O absorbed interstitially beneath the Ni-terminated (100) surface of δ-phase Ni2Si, axes b < a < c, 1.9 O atoms/nm², most stable site up to 2.15 Å deep
functional: BEEF-vdW on rescaled rev-vdW-DF2 geometries
remark: the same calculation in rev-vdW-DF2 missed its lab check on pure metals; a whole plane shifted sideways, so it may depend on the slab's size
energy with respect to surface-adsorbed O: 2.43 eV